r2SCAN gives an Al substitutional on Co (site 6 of 8) in trigonal Ru<sub>2</sub>Co<sub>4</sub>Cu in P3m1 (12.5% Al doping) a lattice constant a of 2.611 Å, a mean distance from the doped site to its 12 nearest neighbours of 2.569 Å and a change in volume per atom of 1.655 %.

SevenNet-0 (machine-learned potential) gives a Si substitutional on Ga (site 2 of 3) in monoclinic InGaN<sub>2</sub> in Pm (1/6 substitution) a substitution energy of -1.37 eV.